Task: estimate the DFT-PBEsol result for FMgO5PTi in P212121.
Answer: formation energy -2.82 eV/atom

Task: estimate the r2SCAN, of the electrons alone, at long wavelengths result for scheelite-type INaO4.
Answer: refractive index 1.728 and birefringence 0.048
As measured, it has a refractive index of 1.743 (H0_4, tetragonal, at 589 nm, along c).

Task: estimate the DFT (r2SCAN) result for CsO6VW in P1.
Answer: electronic permittivity 4.96, lowest optical vibration 41 cm⁻¹, highest vibration at Γ, with the longitudinal shift 971 cm⁻¹, largest principal Born charge of V 9.50 e and largest principal refractive index 2.28

Q: What does DFT (r2SCAN) give for Sr3Ga2As4 in C2/c?
A: The static dielectric constant is 17.5.

Task: estimate the DFT-PBE result for AuInMg in F-43m.
Answer: formation energy -0.41 eV/atom

Task: estimate the r2SCAN+rVV10 result for AgAs3K2Se6 in P21/c.
Answer: density 4.40 g/cm³, energy above competing phases -11 meV/atom and cohesive energy 3.07 eV/atom

Task: estimate the an optimally tuned hybrid (PBE-based, with a spin-orbit correction) result for GaGeO5Y in Pbam.
Answer: calculated excess of the least direct gap over the band gap, by the optimally tuned hybrid 0.01 eV

Task: estimate the DFT (r2SCAN) result for BeSi2Tc3Zr3 in P-62m.
Answer: magnetic moment 0.00 μB/atom

Task: estimate the DFT-PBEsol result for AlCl6Cs2Li in Fm-3m.
Answer: formation energy -1.88 eV/atom

Task: estimate the r2SCAN with spin-orbit coupling result for HfMoSb4 in Cm.
Answer: mean spin splitting at the Fermi level in r2SCAN 67 meV

Task: estimate the r2SCAN+rVV10 with independent particles and HSE06's gap result for FO3Tc in P21/c.
Answer: electronic permittivity by independent particles 4.02, Abbe number 19.2, spread of the onset of absorption between polarisations 0.32 eV, limiting solar efficiency of a film 500 nm thick 0.0 % and absorption coefficient at 589 nm 0.00 per μm

Task: estimate the DFT (r2SCAN) result for Hg2Nb2O7 in Fd-3m.
Answer: calculated band gap 1.04 eV
As measured, Hg2Nb2O7 (Fd-3m) has a band gap of 1.8 eV.

Q: What does hybrid DFT (HSE06) give for Hg3TiSe2F6 in P-3m1?
A: The calculated band gap is 3.76 eV.

Q: What does DFT (r2SCAN) give for MgNiSn in F-43m?
A: The volume is 18.6 Å³/atom.

Q: What does DFT (r2SCAN) give for Li3CoN2 in Immm?
A: The density is 3.30 g/cm³ and the cohesive energy is 3.51 eV/atom.

Q: What does hybrid DFT (HSE06) give for Rb2NaScF6 in Fm-3m?
A: The calculated band gap is 9.38 eV.

Q: What does r2SCAN+rVV10 give for BNbS in P-3m1?
A: The formation energy is -1.06 eV/atom.

Task: estimate the r2SCAN+rVV10 result for Cl4KNa3 in Pm-3m.
Answer: static dielectric constant 6.7

Q: What does G0W0 with spin-orbit coupling give for BiO4P in I41/amd?
A: The calculated band gap is 5.84 eV.
When BiO4P (phase not stated) is measured, the band gap is 3.85 eV.

Task: estimate the DFT (r2SCAN) result for B2Rh2Ta in P31.
Answer: spin polarisation of the current, negative for the minority spin 0.0 %, lowest plasma frequency of any direction 1.66 eV, highest plasma frequency of any direction 1.89 eV, resistivity times mean free path 33.4 10⁻¹⁶ Ω m², resistivity times mean free path, along the best axis 29.5 10⁻¹⁶ Ω m² and resistivity times mean free path, along the worst axis 35.7 10⁻¹⁶ Ω m²

Task: estimate the r2SCAN+D4 result for SSe3W2 in P-6m2.
Answer: density 8.75 g/cm³ and energy above competing phases 9 meV/atom

Q: What does r2SCAN+U give for NiThF6 in R-3?
A: The formation energy is -3.53 eV/atom.

Q: What does strained cells' stresses (r2SCAN) give for Li6BeO4 in P63mc (temperature: 300, bands: hse06, carriers: holes, doping: 19)?
A: The longitudinal modulus, as AMSET was given it is 185 GPa.

Task: estimate the anisotropic Eliashberg theory in PBEsol result for La3Th in Pm-3m.
Answer: superconducting temperature by anisotropic Eliashberg theory 13.4 K

Task: estimate the DFT (r2SCAN) result for LiIrAl2 in Fm-3m.
Answer: magnetic moment 0.00 μB/atom

Task: estimate the r2SCAN+rVV10 result for GeO2 in I-42d.
Answer: magnetic moment 0.00 μB/atom

Task: estimate the DFT (r2SCAN) result for NO2SrV in P4mm.
Answer: volume 12.5 Å³/atom

Task: estimate the hybrid DFT (HSE06) result for O3PbTl4 in R-3m.
Answer: calculated least direct gap 0.83 eV

Task: estimate the hybrid DFT (HSE06) result for CdGeTeO6 in P312.
Answer: magnetic moment 0.00 μB/atom

Task: estimate the PBEsol with the coupling to phonons result for Ac3Th in P4/mmm.
Answer: Sommerfeld coefficient γ 40.68 mJ/(mol K²)

Q: What does r2SCAN+rVV10 give for BaHNa2Sb in P4/mbm?
A: The formation energy is -0.70 eV/atom.

Task: estimate the hybrid DFT (HSE06) result for Br2Cd3F4 in R-3m.
Answer: calculated band gap 3.33 eV